Calculated properties

Task: estimate the r2SCANh result for triclinic BaFeO8S2 [P-1].
Answer: energy gap at the r²SCANh level 3.00 eV and difference between the direct and fundamental band gaps (r2SCANh) 0.00 eV

Q: What does r2SCANh give for triclinic Ba4Mn4MoO28P7 [P1]?
A: The energy gap at the r²SCANh level is 2.11 eV.

Q: What does r2SCANh give for monoclinic Gd8O32Ta7W [C2]?
A: The energy gap at the r²SCANh level is 1.78 eV.

Q: What does r2SCANh give for Fe17V2O4(PO4)11 [P1]?
A: The energy gap at the r²SCANh level is 1.71 eV.